{"formula": "C2H3F⁺ → CH2⁺ + CHF (gas phase)", "case": "parent molecule: fluoroethylene", "xc": "ωB97M-V//ωB97X-D3(BJ)", "remark": "not checked against measurements", "energy change on dissociation at 0 K [eV]": 7.12}
{"formula": "gaseous TiCl3(OH)", "xc": "PBE0-D3(BJ)", "electric dipole moment [D]": 2.44, "energy of the highest occupied molecular orbital [eV]": -9.28, "computed E_LUMO − E_HOMO [eV]": 6.05, "zero-point correction [kJ/mol]": 43.7, "standard molar entropy at 298 K [J/(mol K)]": 380, "ω of the strongest IR band (harmonic) [1/cm]": 3937}